Calculated properties

formula & case & functional & remark & incident He ion energy Ei at which T_max reaches the recoil threshold [eV] & incident Ne ion energy Ei at which T_max reaches the recoil threshold [eV] & incident Ar ion energy Ei at which T_max reaches the recoil threshold [eV] & incident Kr ion energy Ei at which T_max reaches the recoil threshold [eV] & incident Xe ion energy Ei at which T_max reaches the recoil threshold [eV] & minimum electron kinetic energy needed to reach the recoil threshold [keV] \\
\hline
initially bare Si(100), with buckled dimers (p(2×2)), then modified (added Cl: 10.2 per nm²) & recoil ejection of Cl from the surface, kick along the outward normal to the Cl atom, which has 1 Cl-Si bond to the surface and is outermost, 1.18 nm² cell at 0 K & r²SCAN molecular dynamics & this method missed its lab check on differences between elements' cohesive energies; may be off, as the trajectory didn't conserve energy well; from the kinematics of one elastic head-on hit from behind, so not a sputtering threshold & 10.1 & 3.97 & 3.68 & 4.39 & 5.48 & 56.2 \\